| compound | symmetry | theory | excess of the least direct gap over the band gap by DD-r2SCANH [eV] |
|---|---|---|---|
| CuLiO2 | C2/m | DD-r2SCANH with spin-orbit coupling | 0.46 |
| BBeLiO3 | Cc | DD-r2SCANH | 0.21 |
| Zn2TiO4 (dizinc titanate) | P4_322 | DD-r2SCANH with spin-orbit coupling | 0.00 |
| BaO6PoRa2 | Fm-3m | DD-r2SCANH with spin-orbit coupling | 0.26 |
| Ge2O6Ti | Pmn2_1 | DD-r2SCANH with spin-orbit coupling | 0.00 |
| AuNa3S2 | Ibam | DD-r2SCANH with spin-orbit coupling | 0.20 |
| AlF5Mg | Immm | DD-r2SCANH | 0.00 |
| CsCdBr3 | Imma | DD-r2SCANH with spin-orbit coupling | 0.00 |
| SrPbHf2O6 | R3 | DD-r2SCANH with spin-orbit coupling | 0.11 |
| Sr(OH)2·H2O | Pmc21 | DD-r2SCANH with spin-orbit coupling | 0.11 |
| RbAlW2O8 (rubidium aluminium tungstate) | P-3m1 | DD-r2SCANH with spin-orbit coupling | 0.00 |
| Ba(PF6)2 (barium hexafluorophosphate) | P-1 | DD-r2SCANH with spin-orbit coupling | 0.00 |
| Cs2SnI2Cl4 | I4/mmm | DD-r2SCANH with spin-orbit coupling | 0.00 |
| TaOI3 | C2/m | DD-r2SCANH with spin-orbit coupling | 0.03 |
| Ag2S4SiSr | I-42m | DD-r2SCANH with spin-orbit coupling | 0.54 |
| orthorhombic perovskite scandium orthoaluminate | - | DD-r2SCANH | 0.17 |